Calculated properties

At the HISS level, Fe2B3 [P63/mmc] shows a density of states within about 0.4 eV of the Fermi energy of 0.214 states/eV per atom.
According to r2SCAN+D3(BJ)-ATM+SOC, Ta substituting for Hf in Hf4SiP [P4/mcc] (1 in 16) has a density of states within about 0.4 eV of the Fermi energy of 0.392 states/eV per atom.
At the DFT-HSE06 level, the As(Cu) (q = 0) defect (4-fold site) in Ba2MgCu3As4 [P-4m2, tetragonal] (calculated in a cell of 30 atoms) shows a density of states within about 0.4 eV of the Fermi energy of 0.183 states/eV per atom.
At the r2SCAN-L level, the Hf(Sc) (q = 0) defect in ScHfN [P3m1, trigonal] (calculated in a cell of 27 atoms) shows a density of states within about 0.4 eV of the Fermi energy of 0.700 states/eV per atom.
At the optPBE-vdW level, the B(C) defect (next to 3 Mo and 3 Zr) in Zr2Mo2C3 [P-1, triclinic] (1-in-15 replacement) shows a density of states within about 0.4 eV of the Fermi energy of 0.463 states/eV per atom.
According to rMS-RPBEl, the Sb(i) (q = 0) defect in CaSb3 [C2/m, monoclinic] (calculated in a cell of 32 atoms) has a density of states within about 0.4 eV of the Fermi energy of 0.297 states/eV per atom.
At the HSEsol level, the Sr(Ba) defect (6-fold site) in Ba8AuN2 [C2/m, monoclinic] (doped with 6.25% strontium) shows a density of states within about 0.4 eV of the Fermi energy of 0.692 states/eV per atom.
According to DFT-PBEsol, HfNbTi2O8 [C222, orthorhombic] has a density of states within about 0.4 eV of the Fermi energy of 0.529 states/eV per atom, a spin polarization near the Fermi level of 23.40 % and a maximum site-projected spin moment of 0.166 Bohr magnetons.
According to DFT-r2SCAN, NpAsTe [P4/nmm] has a density of states within about 0.4 eV of the Fermi energy of 1.062 states/eV per atom, a spin polarization near the Fermi level of 83.42 % and a maximum site-projected spin moment of 3.487 Bohr magnetons.
According to DFT-r2SCAN, CoAl6Ge2 [P31m] has a density of states within about 0.4 eV of the Fermi energy of 0.249 states/eV per atom.
At the optB86b-vdW level, the Vac(Al) (q = 0) defect in C15 YbAl2 (calculated in a cell of 24 atoms) shows a density of states within about 0.4 eV of the Fermi energy of 0.474 states/eV per atom.
At the DFT-HSE06 level, a neutral Co vacancy (next to 2 Co, 6 Ru, 2 Ti and 2 W) in TiWRu3Co3 [P-4m2] (32-atom cell) shows a density of states within about 0.4 eV of the Fermi energy of 0.662 states/eV per atom.
According to DFT-PBEsol, the He(i) (q = 0) defect in HfAuAl [P31m, trigonal] (calculated in a cell of 27 atoms) has a density of states within about 0.4 eV of the Fermi energy of 0.427 states/eV per atom.
At the TM level, Zn substituting for Al (next to 4 Rh and 4 Ru) in Ru3RhAl4 [P4/mmm] (1 in 16) shows a density of states within about 0.4 eV of the Fermi energy of 0.614 states/eV per atom.
At the SCAN+rVV10 level, AlB2-type ScB2 [P6/mmm, hexagonal] shows a density of states within about 0.4 eV of the Fermi energy of 0.275 states/eV per atom.
According to DFT-r2SCAN, La2RuFeSi4 [Amm2, orthorhombic] has a density of states within about 0.4 eV of the Fermi energy of 0.522 states/eV per atom.